{"compound": "Fe2CoNi", "space_group": "Pmmm", "system": "(110) surface, 4.0 Å film", "method": "r2SCAN", "N(E) within ~0.2 eV of E_F [states/eV per atom]": 0.739, "spin polarization ratio near the Fermi energy [%]": -65.12, "maximum atom-resolved spin moment [μB]": 3.064}
{"compound": "iridium ditelluride (IrTe2)", "space_group": "P-3m1", "method": "PBE+D3(BJ)", "a [Å]": 3.939, "c [Å]": 5.290, "experiment": "a = 3.93, c = 5.393 Å (CdI2 type)"}
{"compound": "Co2NiSi6", "space_group": "Immm", "system": "(001) surface, 16.8 Å film", "method": "LDA", "WF [eV]": 5.15}
{"compound": "hafnium germanate (HfGeO4)", "space_group": "Cmmm", "system": "(010) slab, film thickness 10.0 Å", "method": "PBE", "ionization energy [eV]": 6.94}